Computed values

With r2SCAN, we obtain for O diffusion along the Σ3 (112)[1-10] symmetric tilt grain boundary in fcc Ir (remark: this method missed its lab check) a segregation energy from its most stable site in bulk Ir (negative if bound) of -0.65 eV.